When TaNiRuRh [Pmmm] is calculated with r²SCAN, the site moments (Ni) is 0.10 μB, the site moments (Ru) is 0.05 μB and the site moments (Rh) is 0.06 μB.